DFT results

With DFT (PBEsol), we obtain for As substituting for Se (site 2 of 7) in Be3Cd2Zn2Se7 (Cm) (1 in 21) a substitution energy of 2.15 eV. Calculations on the (100) surface of BaMgO2 (P4/nmm) (9.8 Å film) with HISS yield a calculated smallest direct gap of 4.482 eV.